{"compound": "HgNi", "space_group": "Pm-3m, cubic", "method": "vdW-DF3-opt2", "calculated band gap [eV]": 0.00}
{"compound": "WRh2", "space_group": "Immm", "method": "hybrid DFT (HSE06)", "mean atomic volume [A^3/atom]": 14.2}